DFT results

| Crystal | Space group | System | Functional | Energy of formation [eV/atom] |
|---|---|---|---|---|
| Au4TiCu | C2/m | 2 + 2 superlattice | SevenNet-l3i5 (machine-learned potential) | -0.23 |